Simulation summary

Crystal  Symmetry  experimental value  Functional  ΔE_f [eV per atom]
Bi1 O6 Rb2 Ta1  Fm-3m  -  r2SCANh  -1.99
Ag1 Ga2 Li1 S4  I-4  -  DFT-r2SCAN  -0.91
Ba1 Cu2 O3  Cmmm  -  r2SCAN+rVV10  -1.53
Na2CoP2O7  C2/c  -  DFT-r2SCAN  -2.22
Ca1 Ni1 Pt1  Imma  -  DFT-r2SCAN  -0.67
cubic perovskite RbCaF3  -  -  r2SCAN+rVV10  -3.76
Sc2 Sn3 Y3  P63/mcm  -  DFT-r2SCAN  -0.84
CsNO3  Pmmn  CsNO3 (P31): formation enthalpy -506 kJ/mol (298 K)  DFT-r2SCAN  -1.07